PBEsol on r2SCAN+rVV10 geometries predicts that perovskite SrZrO3 with 1 Ga_Zr and 1 Ta_Zr substitutions in 8 formula units (lowest-energy config. found, stress = 0, SG P-1, pseudocubic a ≤ b ≤ c) (remark: not checked against measurements) has a mean Z*aa(Sr) of 2.53 e, an average Born dynamical charge of Sr along b of 2.54 e, a mean Born effective charge Z*cc of Sr of 2.49 e, a mean Z*aa(Zr) of 5.88 e, an average Born dynamical charge of Zr along b of 5.88 e and a mean Born effective charge Z*cc of Zr of 5.96 e.
PBEsol on r2SCAN+rVV10 geometries predicts that Ce-substituted perovskite SrHfO3 (1 Ce on Hf sites per 8 formula units) (P-1 phase, no external stress, a ≤ b ≤ c in pseudocubic notation) (remark: not checked against measurements) has a mean Z*aa(Sr) of 2.46 e, an average Born dynamical charge of Sr along b of 2.53 e, a mean Born effective charge Z*cc of Sr of 2.52 e, a mean Z*aa(Hf) of 5.76 e, an average Born dynamical charge of Hf along b of 5.77 e and a mean Born effective charge Z*cc of Hf of 5.74 e.